Simulation summary

Cu2Ag3Al4 (space group Fmm2) by BEEF-vdW (remark: doubtful: it includes the strain energy of another functional's geometry) → energy relative to the composition-weighted average of Cu<sub>5</sub>Al<sub>4</sub> and Ag<sub>5</sub>Al<sub>4</sub> in their I4/mmm forms 46.39 meV atom⁻¹